Ge (space group Fd-3m, cubic), Te substituting for Ge at the Lomer dislocation, Burgers vector 1/2⟨110⟩, line along ⟨110⟩, glide plane (001), core structure: 5/7 ring, one defect per 16.1 Å of line by r2SCAN (remark: the crystal between the cell's cores is strongly sheared) => nearest-neighbour distance of Te in the bulk, charge state +2 2.72 Å, Löwdin charge of Te in the bulk, charge state +2 0.38 e